{"formula": "Ge", "case": "P on a lattice site adjacent to Bi on a lattice site, net magnetization 0 μB (q = +2), 1 μB (q = +1)", "xc": "DD-r2SCAN", "remark": "one charge is never the lowest (negative U); the pair isn't bound at some charges; from an extrapolated curve; such values missed their lab check", "Franck–Condon shift d_FC in charge state +1, from the geometry of charge state +2 [eV]": 0.15, "Huang–Rhys factor S for relaxation in charge state +1 from the geometry of charge state +2": 13}
{"formula": "HfSiO4", "sg": "I41/amd", "case": "Bi on Hf's site, net spin 0 μB at charge +1 and 1 μB at charge 0", "xc": "r²SCAN", "remark": "such values missed their lab check", "Franck–Condon shift d_FC in charge state +1, from the geometry of charge state 0 [eV]": 0.85, "Huang–Rhys factor S for relaxation in charge state +1 from the geometry of charge state 0": 14, "effective phonon energy at charge +1, +1/0 configuration coordinate [meV]": 51, "Franck–Condon shift d_FC in charge state 0, from the geometry of charge state +1 [eV]": 0.98, "Huang–Rhys factor S for relaxation in charge state 0 from the geometry of charge state +1": 16, "effective phonon energy at charge 0, +1/0 configuration coordinate [meV]": 52}
{"formula": "wurtzite AlN", "sg": "P63mc", "case": "Au on Al's site, net spin 3 μB at charge +1 and 2 μB at charge 0", "xc": "DD-r2SCAN", "remark": "such values missed their lab check", "Franck–Condon shift d_FC in charge state +1, from the geometry of charge state 0 [eV]": 0.56, "Huang–Rhys factor S for relaxation in charge state +1 from the geometry of charge state 0": 17, "effective phonon energy at charge +1, +1/0 configuration coordinate [meV]": 24, "Franck–Condon shift d_FC in charge state 0, from the geometry of charge state +1 [eV]": 0.54, "Huang–Rhys factor S for relaxation in charge state 0 from the geometry of charge state +1": 16, "effective phonon energy at charge 0, +1/0 configuration coordinate [meV]": 25}
{"formula": "alpha-quartz SiO2", "sg": "P3221", "case": "Ge on Si's site next to interstitial Na, net spin 0 μB at charge +1 and 1 μB at charge 0, in a metastable form at charge 0", "xc": "HSE06", "remark": "one charge is never the lowest (negative U); such values missed their lab check", "Franck–Condon shift d_FC in charge state +1, from the geometry of charge state 0 [eV]": 2.55, "Huang–Rhys factor S for relaxation in charge state +1 from the geometry of charge state 0": 85, "effective phonon energy at charge +1, +1/0 configuration coordinate [meV]": 27, "effective phonon energy at charge 0, +1/0 configuration coordinate [meV]": 30, "emission bandwidth at 0 K for hole capture by a center of charge 0 [eV]": 0.72}
{"formula": "rutile SnO₂", "sg": "No. 136", "case": "substitutional Hg on the Sn site, net magnetization 1 μB (q = -1), 0 μB (q = -2)", "xc": "HSE06", "remark": "such values missed their lab check", "Franck–Condon shift d_FC in charge state -1, from the geometry of charge state -2 [eV]": 0.75, "Huang–Rhys factor S for relaxation in charge state -1 from the geometry of charge state -2": 15, "effective phonon energy at charge -1, -1/-2 configuration coordinate [meV]": 41, "Franck–Condon shift d_FC in charge state -2, from the geometry of charge state -1 [eV]": 0.85, "Huang–Rhys factor S for relaxation in charge state -2 from the geometry of charge state -1": 17, "effective phonon energy at charge -2, -1/-2 configuration coordinate [meV]": 41}
{"formula": "corundum (Al₂O₃)", "case": "Cu interstitial, net magnetization 0 μB (q = +1), 1 μB (q = 0)", "xc": "r²SCAN", "remark": "one charge is never the lowest (negative U); from an extrapolated curve; such values missed their lab check", "Franck–Condon shift d_FC in charge state 0, from the geometry of charge state +1 [eV]": 1.77, "Huang–Rhys factor S for relaxation in charge state 0 from the geometry of charge state +1": 57}
{"formula": "GaN (gallium nitride)", "case": "substitutional Li on the Ga site adjacent to substitutional B on the Ga site, spin magnetic moments of 1 and 0 μB in charge states +1 and 0, respectively, metastable in charge state 0", "xc": "HSE06", "remark": "the same atoms are lower as another defect; such values missed their lab check", "Franck–Condon shift d_FC in charge state +1, from the geometry of charge state 0 [eV]": 1.22, "Huang–Rhys factor S for relaxation in charge state +1 from the geometry of charge state 0": 46, "effective phonon energy at charge +1, +1/0 configuration coordinate [meV]": 24, "Franck–Condon shift d_FC in charge state 0, from the geometry of charge state +1 [eV]": 1.13, "Huang–Rhys factor S for relaxation in charge state 0 from the geometry of charge state +1": 35, "effective phonon energy at charge 0, +1/0 configuration coordinate [meV]": 29}
{"formula": "ZnSe (zinc selenide)", "case": "substitutional Au on the Zn site, net magnetization 1 μB (q = 0), 0 μB (q = -1)", "xc": "r²SCAN", "remark": "such values missed their lab check", "Franck–Condon shift d_FC in charge state 0, from the geometry of charge state -1 [eV]": 0.15, "Huang–Rhys factor S for relaxation in charge state 0 from the geometry of charge state -1": 12, "effective phonon energy at charge 0, 0/-1 configuration coordinate [meV]": 10, "Franck–Condon shift d_FC in charge state -1, from the geometry of charge state 0 [eV]": 0.18, "Huang–Rhys factor S for relaxation in charge state -1 from the geometry of charge state 0": 13, "effective phonon energy at charge -1, 0/-1 configuration coordinate [meV]": 11}
{"formula": "beta-Ga2O3", "sg": "C2/m", "case": "interstitial O, net spin 1 μB at charge +1 and 0 μB at charge 0", "xc": "HISS", "remark": "such values missed their lab check", "Franck–Condon shift d_FC in charge state +1, from the geometry of charge state 0 [eV]": 1.69, "Huang–Rhys factor S for relaxation in charge state +1 from the geometry of charge state 0": 50, "effective phonon energy at charge +1, +1/0 configuration coordinate [meV]": 30, "Franck–Condon shift d_FC in charge state 0, from the geometry of charge state +1 [eV]": 1.89, "Huang–Rhys factor S for relaxation in charge state 0 from the geometry of charge state +1": 44, "effective phonon energy at charge 0, +1/0 configuration coordinate [meV]": 39}
{"formula": "Si", "case": "Ir on a lattice site, net magnetization 0 μB (q = +1), 1 μB (q = 0)", "xc": "DD-r2SCAN", "remark": "such values missed their lab check", "Franck–Condon shift d_FC in charge state +1, from the geometry of charge state 0 [eV]": 0.14, "Huang–Rhys factor S for relaxation in charge state +1 from the geometry of charge state 0": 8.4, "effective phonon energy at charge +1, +1/0 configuration coordinate [meV]": 16, "Franck–Condon shift d_FC in charge state 0, from the geometry of charge state +1 [eV]": 0.14, "Huang–Rhys factor S for relaxation in charge state 0 from the geometry of charge state +1": 8.5, "effective phonon energy at charge 0, +1/0 configuration coordinate [meV]": 17}
{"formula": "GaP (gallium phosphide)", "case": "substitutional Ag on the Ga site, net magnetization 1 μB (q = -1), 0 μB (q = -2)", "xc": "r²SCAN", "remark": "such values missed their lab check", "Franck–Condon shift d_FC in charge state -1, from the geometry of charge state -2 [eV]": 0.10, "Huang–Rhys factor S for relaxation in charge state -1 from the geometry of charge state -2": 5.4, "effective phonon energy at charge -1, -1/-2 configuration coordinate [meV]": 16, "Franck–Condon shift d_FC in charge state -2, from the geometry of charge state -1 [eV]": 0.11, "Huang–Rhys factor S for relaxation in charge state -2 from the geometry of charge state -1": 5.6, "effective phonon energy at charge -2, -1/-2 configuration coordinate [meV]": 17}
{"formula": "ZnO (zinc oxide)", "case": "substitutional Ir on the Zn site, net magnetization 1 μB (q = +2), 2 μB (q = +1)", "xc": "r²SCAN", "remark": "such values missed their lab check", "Franck–Condon shift d_FC in charge state +2, from the geometry of charge state +1 [eV]": 0.89, "Huang–Rhys factor S for relaxation in charge state +2 from the geometry of charge state +1": 32, "effective phonon energy at charge +2, +2/+1 configuration coordinate [meV]": 24, "effective phonon energy at charge +1, +2/+1 configuration coordinate [meV]": 22}
{"formula": "Cu₂O (copper oxide)", "sg": "No. 224", "case": "substitutional Cl on the O site, net magnetization 0 μB (q = +1), 1 μB (q = 0)", "xc": "HSE06", "remark": "it has rearranged away from the named sites; one charge is never the lowest (negative U); from an extrapolated curve; such values missed their lab check", "Franck–Condon shift d_FC in charge state 0, from the geometry of charge state +1 [eV]": 0.95}
{"formula": "InGaZnO₄ (indium gallium zinc oxide)", "sg": "No. 10", "case": "O self-interstitial adjacent to substitutional W on the In site, ordered-cation cell, In site, coordination number 6 (O), d_avg = 2.19 Å, M = 0 μB (q = +1), M = 1 μB (q = 0), metastable at q = +1", "xc": "DD-r2SCAN", "remark": "such values missed their lab check", "Franck–Condon shift d_FC in charge state +1, from the geometry of charge state 0 [eV]": 1.06, "Huang–Rhys factor S for relaxation in charge state +1 from the geometry of charge state 0": 28, "effective phonon energy at charge +1, +1/0 configuration coordinate [meV]": 33, "Franck–Condon shift d_FC in charge state 0, from the geometry of charge state +1 [eV]": 1.08, "Huang–Rhys factor S for relaxation in charge state 0 from the geometry of charge state +1": 29, "effective phonon energy at charge 0, +1/0 configuration coordinate [meV]": 32}
{"formula": "bixbyite In₂O₃", "sg": "No. 206", "case": "N interstitial, spin magnetic moments of 1 and 0 μB in charge states +4 and +3, respectively, metastable in charge state +3", "xc": "DD-r2SCAN", "remark": "the same atoms are lower as another defect; such values missed their lab check", "Franck–Condon shift d_FC in charge state +4, from the geometry of charge state +3 [eV]": 1.58, "Huang–Rhys factor S for relaxation in charge state +4 from the geometry of charge state +3": 45, "effective phonon energy at charge +4, +4/+3 configuration coordinate [meV]": 32, "Franck–Condon shift d_FC in charge state +3, from the geometry of charge state +4 [eV]": 1.93, "Huang–Rhys factor S for relaxation in charge state +3 from the geometry of charge state +4": 45, "effective phonon energy at charge +3, +4/+3 configuration coordinate [meV]": 41}
{"formula": "HfZrO4", "sg": "Pc", "case": "W on Hf's site next to interstitial H, net spin 2 μB at charge +1 and 1 μB at charge 0, in a metastable form at charge 0", "xc": "r²SCAN", "remark": "from an extrapolated curve; such values missed their lab check", "Franck–Condon shift d_FC in charge state 0, from the geometry of charge state +1 [eV]": 0.79, "Huang–Rhys factor S for relaxation in charge state 0 from the geometry of charge state +1": 26}
{"formula": "MgO (magnesium oxide)", "case": "substitutional Mn on the Mg site, net magnetization 4 μB (q = +1), 5 μB (q = 0)", "xc": "HISS", "remark": "such values missed their lab check", "Franck–Condon shift d_FC in charge state +1, from the geometry of charge state 0 [eV]": 1.75, "Huang–Rhys factor S for relaxation in charge state +1 from the geometry of charge state 0": 25, "effective phonon energy at charge +1, +1/0 configuration coordinate [meV]": 67, "Franck–Condon shift d_FC in charge state 0, from the geometry of charge state +1 [eV]": 1.96, "Huang–Rhys factor S for relaxation in charge state 0 from the geometry of charge state +1": 28, "effective phonon energy at charge 0, +1/0 configuration coordinate [meV]": 66}
{"formula": "CdTe (cadmium telluride)", "case": "H interstitial, net magnetization 1 μB (q = 0), 0 μB (q = -1)", "xc": "HISS", "remark": "one charge is never the lowest (negative U); from an extrapolated curve; such values missed their lab check", "Franck–Condon shift d_FC in charge state -1, from the geometry of charge state 0 [eV]": 1.59}
{"formula": "CuAu-I Ga₀.₅Al₀.₅As", "case": "substitutional Fe on the Al site, ordered alloy", "xc": "r2SCAN with HSE06 band edges", "remark": "unreliable, as a larger cell changes the relaxation energy greatly; this method missed its lab check on levels", "reorganisation energy λ for electron capture by a centre of charge 0 [eV]": 0.15, "average vibrational quantum for electron capture by a centre of charge 0 [meV]": 24}
{"formula": "hexagonal BN", "case": "substitutional Al on the B site, net magnetization 0 μB (q = 0), 1 μB (q = -1)", "xc": "r²SCAN", "remark": "one charge is never the lowest (negative U); from an extrapolated curve; such values missed their lab check", "Franck–Condon shift d_FC in charge state -1, from the geometry of charge state 0 [eV]": 1.45}
{"formula": "cubic Y₂O₃", "case": "substitutional Ti on the Y site, Y site type: 6 × O at mean 2.28 Å, spin polarization 1 μB at q = +2 and 0 μB at q = +1, metastable minimum used for q = +1", "xc": "HISS", "remark": "from an extrapolated curve; such values missed their lab check", "Franck–Condon shift d_FC in charge state +2, from the geometry of charge state +1 [eV]": 1.63, "Huang–Rhys factor S for relaxation in charge state +2 from the geometry of charge state +1": 47}
{"formula": "monoclinic HfO2", "sg": "P21/c", "case": "interstitial W, net spin 1 μB at charge +3 and 0 μB at charge +2", "xc": "DD-r2SCAN", "remark": "such values missed their lab check", "Franck–Condon shift d_FC in charge state +3, from the geometry of charge state +2 [eV]": 0.90, "Huang–Rhys factor S for relaxation in charge state +3 from the geometry of charge state +2": 26, "effective phonon energy at charge +3, +3/+2 configuration coordinate [meV]": 28, "Franck–Condon shift d_FC in charge state +2, from the geometry of charge state +3 [eV]": 0.87, "Huang–Rhys factor S for relaxation in charge state +2 from the geometry of charge state +3": 25, "effective phonon energy at charge +2, +3/+2 configuration coordinate [meV]": 27}
{"formula": "ZrSiO₄", "sg": "No. 141", "case": "substitutional P on the Si site, spin magnetic moments of 1 and 0 μB in charge states -2 and -3, respectively, metastable in charge state -2", "xc": "r²SCAN", "remark": "it has rearranged away from the named sites; one charge is never the lowest (negative U); such values missed their lab check", "Franck–Condon shift d_FC in charge state -2, from the geometry of charge state -3 [eV]": 1.34, "Huang–Rhys factor S for relaxation in charge state -2 from the geometry of charge state -3": 47, "effective phonon energy at charge -2, -2/-3 configuration coordinate [meV]": 24, "Franck–Condon shift d_FC in charge state -3, from the geometry of charge state -2 [eV]": 1.47, "Huang–Rhys factor S for relaxation in charge state -3 from the geometry of charge state -2": 36, "effective phonon energy at charge -3, -2/-3 configuration coordinate [meV]": 36}
{"formula": "zinc-blende Si₀.₅Ge₀.₅", "sg": "No. 216", "case": "Si vacancy adjacent to substitutional Sb on the Si site, ordered compound, not a random alloy, M_tot(q = 0) = 1 μB, M_tot(q = -1) = 2 μB", "xc": "r²SCAN", "remark": "the same atoms are lower as another defect; the spin is unsure; such values missed their lab check", "Franck–Condon shift d_FC in charge state 0, from the geometry of charge state -1 [eV]": 0.03, "Huang–Rhys factor S for relaxation in charge state 0 from the geometry of charge state -1": 2.6, "effective phonon energy at charge 0, 0/-1 configuration coordinate [meV]": 11, "Franck–Condon shift d_FC in charge state -1, from the geometry of charge state 0 [eV]": 0.07, "Huang–Rhys factor S for relaxation in charge state -1 from the geometry of charge state 0": 5.7, "effective phonon energy at charge -1, 0/-1 configuration coordinate [meV]": 12}